{"compound": "monoclinic Ga2O3", "system": "iron substitutional on gallium, octahedral Ga site, charge state +1, 2 unpaired electrons, no free-carrier scattering, direction-averaged", "method": "PBEsol (partly with r2SCAN force constants) + T-matrix and Boltzmann transport", "remark": "the same calculation in r2SCAN missed its lab check on dopants that give free carriers; the defect's scattering is probably a little low; leaves out scattering by the defect's spin or reorientation; the change in the bonds probably reaches beyond the atoms calculated; sensitive to a small gap between the defect's levels", "lattice thermal conductivity at room temperature for a defect concentration of 1 × 10¹⁷ cm⁻³ [W/mK]": 17.0, "300 K lattice thermal conductivity at a defect density of 1E18 cm-3 [W/mK]": 17.0, "lattice thermal conductivity κ_l (300 K, 1e19 defects/cm³) [W/mK]": 16.9, "phonon thermal conductivity at room temperature and a defect density of 1 × 10²⁰ cm⁻³ [W/mK]": 16.1, "phonon thermal conductivity at room temperature and a defect density of 1 × 10²¹ cm⁻³ [W/mK]": 12.1}
{"compound": "ZnInGaO4", "space_group": "No. 160", "system": "gadolinium substitutional on indium, ordered structural model, uncharged defects at 1 × 10²⁶ m⁻³, orientation-averaged", "method": "PBEsol (partly with r2SCAN force constants) + T-matrix and Boltzmann transport", "remark": "the same calculation in r2SCAN missed its lab check; the real, disordered material conducts heat much less well", "lattice thermal conductivity κ_L at room temperature in the mass-only approximation for defect scattering [W/mK]": 22.0, "κ_L (300 K, defect IFC perturbation only) [W/mK]": 21.9}
{"compound": "m-HfO2", "system": "interstitial phosphorus, 1E20 defects/cm3, charge +3 each, free-carrier scattering off, lattice constants a < b < c", "method": "PBEsol (partly with r2SCAN force constants) + T-matrix and Boltzmann transport", "remark": "the same calculation in r2SCAN missed its lab check on dopants that give free carriers; the defect's scattering is probably a little low; the host's anharmonic force constants fit less well than usual", "a-axis phonon thermal conductivity at room temperature [W/mK]": 9.78, "phonon thermal conductivity in the b direction at room temperature [W/mK]": 11.0, "lattice thermal conductivity perpendicular to the ab plane at room temperature [W/mK]": 8.50}
{"compound": "4H-SiC", "system": "cadmium substitutional on silicon, 4H, Si(h) site, charge state +1, 3 unpaired electrons, free-carrier scattering neglected, directionally averaged", "method": "PBEsol (partly with r2SCAN force constants) + T-matrix and Boltzmann transport", "remark": "the same calculation in r2SCAN missed its lab check on dopants that give free carriers; the defect's scattering is probably a little low; leaves out scattering by the defect's spin or reorientation; from a small supercell, whose images affect the defect strongly; sensitive to a small gap between the defect's levels", "lattice thermal conductivity at room temperature for a defect concentration of 1 × 10¹⁷ cm⁻³ [W/mK]": 419, "300 K lattice thermal conductivity at a defect density of 1E18 cm-3 [W/mK]": 387, "lattice thermal conductivity κ_l (300 K, 1e19 defects/cm³) [W/mK]": 297, "phonon thermal conductivity at room temperature and a defect density of 1 × 10²⁰ cm⁻³ [W/mK]": 146}
{"compound": "GaSb", "system": "interstitial hydrogen, charge state -1, free-carrier scattering neglected, defect concentration 1 × 10²⁰ cm⁻³", "method": "PBEsol (partly with r2SCAN force constants) + T-matrix and Boltzmann transport", "remark": "the same calculation in r2SCAN missed its lab check on dopants that give free carriers; the defect's scattering is probably a little low; from a small supercell, whose images affect the defect strongly; the host's gap nearly or wholly closes in this functional", "LTC at room temperature with the defect modelled as massless and altering only the interatomic force constants [W/mK]": 14.9}
{"compound": "GaN", "system": "interstitial tantalum, q = +3, defect density 1×10²⁰ cm⁻³, without phonon-carrier scattering, orientational average", "method": "PBEsol (partly with r2SCAN force constants) + T-matrix and Boltzmann transport", "remark": "the same calculation in r2SCAN missed its lab check on dopants that give free carriers; the defect's scattering is probably a little low; rough, as a distortion around the defect is nearly unstable", "LTC at room temperature with the defect modelled as massless and altering only the interatomic force constants [W/mK]": 44.3}
{"compound": "beta-Si3N4", "space_group": "No. 176", "system": "phosphorus substitutional on silicon, q = -3, P relaxed into a vacancy–P_i-like complex, phonon–electron scattering omitted, n_def = 1 × 10^20 cm^-3, directional avg.", "method": "HSE06 (partly with r2SCAN force constants) + T-matrix and Boltzmann transport", "remark": "the same calculation in r2SCAN missed its lab check on dopants that give free carriers; the defect's scattering is probably a little low; may not be converged in the phonon mesh; this method makes the pure crystal's conductivity far too high", "phonon thermal conductivity at room temperature with mean free paths limited to 20 nm by boundary scattering [W/mK]": 15.3, "phonon thermal conductivity at room temperature with mean free paths limited to 100 nm by boundary scattering [W/mK]": 27.3, "phonon thermal conductivity at room temperature with mean free paths limited to 1000 nm by boundary scattering [W/mK]": 49.7}
{"compound": "alpha-Al2O3", "space_group": "R-3c", "system": "H on O's site, charge -2, 1 unpaired electron, H relaxed off the site, like an interstitial beside a vacancy, no free-carrier scattering, averaged over directions", "method": "r2SCAN + T-matrix and Boltzmann transport", "remark": "this method missed its lab check on dopants that give free carriers; the defect's scattering is probably a little low; leaves out scattering by the defect's spin or reorientation", "lattice thermal conductivity at room temperature for a defect concentration of 1 × 10¹⁷ cm⁻³ [W/mK]": 39.5, "300 K lattice thermal conductivity at a defect density of 1E18 cm-3 [W/mK]": 39.2, "lattice thermal conductivity κ_l (300 K, 1e19 defects/cm³) [W/mK]": 36.7, "phonon thermal conductivity at room temperature and a defect density of 1 × 10²⁰ cm⁻³ [W/mK]": 25.4, "phonon thermal conductivity at room temperature and a defect density of 1 × 10²¹ cm⁻³ [W/mK]": 10.5}
{"compound": "ZnTe", "system": "antimony substitutional on zinc, q = +1, without phonon-carrier scattering", "method": "HSE06 (partly with r2SCAN force constants) + T-matrix and Boltzmann transport", "remark": "the same calculation in r2SCAN missed its lab check on dopants that give free carriers; the defect's scattering is probably a little low; from a small supercell, whose images affect the defect strongly", "lattice thermal conductivity at room temperature for a defect concentration of 1 × 10¹⁷ cm⁻³ [W/mK]": 17.7, "300 K lattice thermal conductivity at a defect density of 1E18 cm-3 [W/mK]": 16.1, "lattice thermal conductivity κ_l (300 K, 1e19 defects/cm³) [W/mK]": 12.0, "phonon thermal conductivity at room temperature and a defect density of 1 × 10²⁰ cm⁻³ [W/mK]": 7.00, "phonon thermal conductivity at room temperature and a defect density of 1 × 10²¹ cm⁻³ [W/mK]": 2.73}
{"compound": "ZnSe", "system": "zinc vacancies, charge state -2, free-carrier scattering neglected, defect concentration 1 × 10²⁰ cm⁻³", "method": "PBEsol (partly with r2SCAN force constants) + T-matrix and Boltzmann transport", "remark": "the same calculation in r2SCAN missed its lab check on dopants that give free carriers; the defect's scattering is probably a little low; a lower structure may have been missed; this charge state may not be the stable one", "phonon thermal conductivity at room temperature with mean free paths limited to 20 nm by boundary scattering [W/mK]": 2.91, "phonon thermal conductivity at room temperature with mean free paths limited to 100 nm by boundary scattering [W/mK]": 4.98, "phonon thermal conductivity at room temperature with mean free paths limited to 1000 nm by boundary scattering [W/mK]": 8.05}
{"compound": "AlN", "system": "interstitial ruthenium, q = +2, defect density 1×10²⁰ cm⁻³, without phonon-carrier scattering, orientational average", "method": "r2SCAN + T-matrix and Boltzmann transport", "remark": "this method missed its lab check on dopants that give free carriers; the defect's scattering is probably a little low", "LTC at room temperature with the defect modelled as massless and altering only the interatomic force constants [W/mK]": 189}
{"compound": "rutile SnO2", "system": "iron substitutional on tin, charge state -1, 5 unpaired electrons, free-carrier scattering neglected, defect concentration 1 × 10²⁰ cm⁻³", "method": "HSE06 (partly with r2SCAN force constants) + T-matrix and Boltzmann transport", "remark": "the same calculation in r2SCAN missed its lab check on dopants that give free carriers; the defect's scattering is probably a little low; leaves out scattering by the defect's spin or reorientation", "in-plane (⊥ c) lattice thermal conductivity at room temperature [W/mK]": 37.9, "phonon thermal conductivity parallel to the c-axis at room temperature [W/mK]": 55.8}
{"compound": "AlSb", "system": "iron substitutional on aluminum, neutral defect with 5 unpaired electrons", "method": "r2SCAN + T-matrix and Boltzmann transport", "remark": "this method missed its lab check; leaves out scattering by the defect's spin or reorientation", "lattice thermal conductivity at room temperature for a defect concentration of 1 × 10¹⁷ cm⁻³ [W/mK]": 62.7, "300 K lattice thermal conductivity at a defect density of 1E18 cm-3 [W/mK]": 62.2, "lattice thermal conductivity κ_l (300 K, 1e19 defects/cm³) [W/mK]": 57.3, "phonon thermal conductivity at room temperature and a defect density of 1 × 10²⁰ cm⁻³ [W/mK]": 36.8, "phonon thermal conductivity at room temperature and a defect density of 1 × 10²¹ cm⁻³ [W/mK]": 14.3}
{"compound": "InP", "system": "chromium substitutional on indium, neutral defect with 3 unpaired electrons", "method": "PBEsol (partly with r2SCAN force constants) + T-matrix and Boltzmann transport", "remark": "the same calculation in r2SCAN missed its lab check; leaves out scattering by the defect's spin or reorientation; rough, as its electronic state depends on the k-points; sensitive to a small gap between the defect's levels", "lattice thermal conductivity at room temperature for a defect concentration of 1 × 10¹⁷ cm⁻³ [W/mK]": 50.5, "300 K lattice thermal conductivity at a defect density of 1E18 cm-3 [W/mK]": 46.2, "lattice thermal conductivity κ_l (300 K, 1e19 defects/cm³) [W/mK]": 30.1, "phonon thermal conductivity at room temperature and a defect density of 1 × 10²⁰ cm⁻³ [W/mK]": 11.3}
{"compound": "C", "space_group": "Fd-3m", "system": "Mg on C's site, neutral, 2 unpaired electrons, 1e20 defects/cm³", "method": "r2SCAN + T-matrix and Boltzmann transport", "remark": "this method missed its lab check; leaves out scattering by the defect's spin or reorientation; rough, as its spin state depends on the k-points; rough, as a distortion around the defect is nearly unstable; sensitive to a small gap between the defect's levels", "phonon thermal conductivity at room temperature with mean free paths limited to 20 nm by boundary scattering [W/mK]": 54.8, "phonon thermal conductivity at room temperature with mean free paths limited to 100 nm by boundary scattering [W/mK]": 122, "phonon thermal conductivity at room temperature with mean free paths limited to 1000 nm by boundary scattering [W/mK]": 189}
{"compound": "GaAs", "system": "interstitial cobalt, charge state +1, 2 unpaired electrons, free-carrier scattering neglected, defect concentration 1 × 10²⁰ cm⁻³", "method": "HSE06 (partly with r2SCAN force constants) + T-matrix and Boltzmann transport", "remark": "the same calculation in r2SCAN missed its lab check on dopants that give free carriers; the defect's scattering is probably a little low; leaves out scattering by the defect's spin or reorientation", "phonon thermal conductivity at room temperature with mean free paths limited to 20 nm by boundary scattering [W/mK]": 6.45, "phonon thermal conductivity at room temperature with mean free paths limited to 100 nm by boundary scattering [W/mK]": 13.8, "phonon thermal conductivity at room temperature with mean free paths limited to 1000 nm by boundary scattering [W/mK]": 25.4}
{"compound": "BN", "space_group": "F-43m", "system": "interstitial Zn, neutral, 1e20 defects/cm³", "method": "PBEsol (partly with r2SCAN force constants) + T-matrix and Boltzmann transport", "remark": "the same calculation in r2SCAN missed its lab check; from a small supercell, whose images affect the defect strongly", "LTC at room temperature with the defect modelled as massless and altering only the interatomic force constants [W/mK]": 248}
{"compound": "InN", "system": "vanadium substitutional on indium, defects of charge +2, no scattering by free electrons or holes, mean over crystal directions", "method": "r2SCAN + T-matrix and Boltzmann transport", "remark": "this method missed its lab check on dopants that give free carriers; the defect's scattering is probably a little low; the change in the bonds probably reaches beyond the atoms calculated", "lattice thermal conductivity at room temperature for a defect concentration of 1 × 10¹⁷ cm⁻³ [W/mK]": 117, "300 K lattice thermal conductivity at a defect density of 1E18 cm-3 [W/mK]": 115, "lattice thermal conductivity κ_l (300 K, 1e19 defects/cm³) [W/mK]": 98.1, "phonon thermal conductivity at room temperature and a defect density of 1 × 10²⁰ cm⁻³ [W/mK]": 58.4, "phonon thermal conductivity at room temperature and a defect density of 1 × 10²¹ cm⁻³ [W/mK]": 23.5}